Li3Lu2Pb3Pt3Sc [Imm2]
functional: DFT-HSE06
theoretical bandgap: 0.54 eV

AlSc2Zn [P4/mmm], biaxially strained by +1% in the (110) plane
functional: DFT (LDA)
theoretical bandgap: 0.00 eV

Hf4Ir4Bi3Sb [P-43m]
functional: r2SCANh
theoretical bandgap: 0.64 eV

MgCu2Al3 [P4/mmm]
functional: TM
theoretical bandgap: 0.00 eV

PtSi2Ti2 [P4/mbm]
functional: DFT-HSE06
theoretical bandgap: 0.00 eV

SC16 gallium arsenide, uniaxial strain ε = +2% along [001]
functional: DFT-HSE06
theoretical bandgap: 0.00 eV
experiment: unstrained GaAs (F-43m): band gap = 1.4 eV (300 K)

ZnAlAsSe [R3m], -1.5% biaxial strain in the (0001) plane
functional: DFT-HSE06
theoretical bandgap: 2.47 eV

magnesium oxide, applied [001]–[110] shear of +1.5%
functional: DSH
theoretical bandgap: 8.41 eV
experiment: unstrained MgO (Fm-3m): band gap = 7.7 eV (approximate)

Al6PAs5 [P-4m2], at 1 GPa
functional: evGW0@r2SCAN
theoretical bandgap: 1.99 eV

NiAlAs [F-43m], on the lattice of NiAlP
functional: DFT-PBEsol
theoretical bandgap: 0.00 eV

w-boron nitride [P63mc]
functional: DFT-HSE06
theoretical bandgap: 6.54 eV
experiment: BN (phase not stated): band gap = 6.0 eV (indirect)

Al3Ni2Ta [P4/mmm]
functional: PBEsol+DMFT
theoretical bandgap: 0.00 eV

IMgO6Tl [P312], pressurized to 16 GPa
functional: HLE17
theoretical bandgap: 1.49 eV

Br3CaClInTl [Cm]
functional: GW (G₀W₀@HSE06)
theoretical bandgap: 4.72 eV

Zr2Ge [P4/nmm]
functional: HSE12s
theoretical bandgap: 0.00 eV

Si3Ge [C2/m]
functional: SOGGA11
theoretical bandgap: 0.00 eV